SnPtS4 in C2/m; PBE0@PBE; calculated band gap 1.8 eV
ordered IrPtGe<sub>0.5</sub>Si<sub>1.5</sub> in Pm, under biaxial strain of +2% in the (001) plane; DFT-PBE; calculated band gap 0.0 eV
GeSi<sub>5</sub> in Pmma; WC; calculated band gap 0.5 eV
VTa<sub>3</sub>O<sub>10</sub> in Pm; DFT (LDA); calculated band gap 1.4 eV
ordered Sn<sub>0.5</sub>Ge<sub>0.5</sub>S<sub>0.5</sub>Se<sub>0.5</sub> in Pmc2<sub>1</sub>; DFT-HSE06; calculated band gap 1.3 eV
ordered LiCl<sub>0.25</sub>I<sub>0.75</sub> in P3m1; HSE06@PBE; calculated band gap 5.3 eV
TiW3N2 in Imm2; BLYP; calculated band gap 0.0 eV
27R-silicon carbide in R3m, uniaxially strained by +4.5% along [0001]; DFT-PBEsol; calculated band gap 1.7 eV [experiment: unstrained SiC (α, P63mc): band gap = 3.0 eV (300 K)]
Cu<sub>5</sub>Ag<sub>2</sub>Co in P3m1, uniaxially strained by -1.5% along [1-100]; WC; calculated band gap 0.0 eV
AuSbV2O7 in C2, +3% biaxial strain in the (001) plane, other dimensions held; DFT-PBEsol; calculated band gap 2.0 eV
TiTaSiGe in Pm, at the lattice parameters of ZrTiSiGe; DFT-PBEsol; calculated band gap 0.0 eV
ordered In<sub>0.4</sub>Ga<sub>0.2</sub>Al<sub>0.4</sub>As in Imm2; HSE06@PBE; calculated band gap 1.3 eV